Calculations on a Zn atom (bonded to 4 O; 3.57 Å from the defect) at an O vacancy holding one H (charge -1; as H on metal; the missing O was bonded to 3 In; nearest metals In at 2.1 Å, In at 2.1 Å, In at 2.2 Å, Ga at 3.3 Å and In at 3.3 Å) in amorphous In-Ga-Zn-O (In:Ga:Zn = 2:1:2) with HSE06 on r2SCAN geometries (remark: such values missed their lab check; a learned potential made the glass; metals trap two of the electrons, and in HSE06 such forms are almost never as stable as charge +1) yield a ⁶⁷Zn quadrupole coupling constant (C_Q) of 15.7 MHz.
With transition-state theory on rev-vdW-DF2//r2SCAN+rVV10, we obtain for the reaction MoF6 → MoF5* + F* at a full inhibitor layer of ethanol (bound by EtOH + OH* → C2H5O* + H2O; 5.4 per nm²), less one molecule per cell, on OH-terminated amorphous Al₂O₃ (7.2 OH nm⁻²) (surface cell area 1.11 nm², p = 10 Pa) (remark: not checked against measurements; one patch of a glass that a learned potential made; other bonds change too; the product can fall back, so it assumes a further step that takes 1 s; the slab has a lower form; with estimated vibrations) a log10 of the site-normalized net reaction rate in s⁻¹ at 250 °C, with competing channels neglected of -9.5, a log10 of the site-normalized net reaction rate in s⁻¹ at 400 °C, with competing channels neglected of -8.1 and a log10 of the site-normalized net reaction rate in s⁻¹ at 550 °C, with competing channels neglected of -8.7.
With harmonic transition-state theory on r2SCAN+rVV10//rev-vdW-DF2, we obtain for the reaction NiCp2* → Ni(cyclo[CCHCHCHCH])(Cp)* + H* on Ni/Si-terminated NiSi(111) precovered with 1.9 (Cp) per nm² (1.54 nm² cell) (remark: the same calculation in rev-vdW-DF2 missed its lab check on clean surfaces' barriers; any barrier to entering the layer is left out; may be too fast, as any rise to the separated fragments isn't counted) a log10 of the reactive sticking coefficient at 300 °C, neglecting site blocking by the layer of -0.5.
With B2GP-PLYP-D3(BJ)//ωB97X-D3(BJ), we obtain for the OH⁺ + LaH₂ + 2e⁻ fragmentation channel of gas-phase LaH₂(OH) under electron impact (remark: not checked against measurements) a reaction threshold energy from thermochemistry at 0 K of 18.34 eV.
Calculations on an m-ZrO₂ (-111) slab in vacuum (P21/c, 5 cation layers) (pristine surfaces, ε_biaxial = +1.5%) with one-shot HSE06 on r2SCAN+rVV10 orbitals and geometries (remark: this method missed its lab check; the k-mesh can miss a band edge) yield a depth of the bulk valence band maximum below the average of the two surface vacuum levels of 7.78 eV.
With HSE06 on r2SCAN geometries, we obtain for an O atom (bonded to 2 In and 1 Ga; 2.89 Å from the defect) at an O vacancy (charge 0; the missing O was bonded to 1 In, 1 Ga and 1 Zn; nearest metals Ga at 1.6 Å, Zn at 1.8 Å, In at 2.0 Å, Zn at 3.4 Å and Ga at 3.5 Å) in amorphous In-Ga-Zn-O (In:Ga:Zn = 1:2:1) (remark: such values missed their lab check; a learned potential made the glass) a C_Q(¹⁷O) of 5.33 MHz.
With DFT (PBEsol), we obtain for the Mo atom adsorbed on the (321) surface of bcc Mo (extended 144-site supercell, bulk-truncated surface) (remark: the same calculation in r2SCAN missed its lab check) a migration energy Em for motion along [-111] of 0.70 eV and a migration barrier perpendicular to [-111] of 1.68 eV.
With transition-state theory on r2SCAN+rVV10, we obtain for the reaction Hf(OtBu)4 → Hf(OtBu)3* + OtBu* (Hf(OtBu)4 = tetrakis(tert-butoxo)hafnium) at a full inhibitor layer of butylphosphonic acid (bound by BuPO3H2 → PC4H10O3* + ½ H2; 5.7 per nm²), less one molecule per cell, on bare Ru(0001) surface (surface cell area 1.57 nm², p = 10 Pa) (remark: not checked against measurements; a surface atom is drawn up, over an unknown barrier; from a constrained structure, not a true saddle; the reference layer relaxed to a lower form; with estimated vibrations) a log₁₀ of the Arrhenius prefactor for the surface reaction starting from the adsorbed state, in s⁻¹, at 250 °C of 11.8 and a log k (base 10, k in s⁻¹) for the surface reaction from the adsorbed state at 250 °C of -61.3.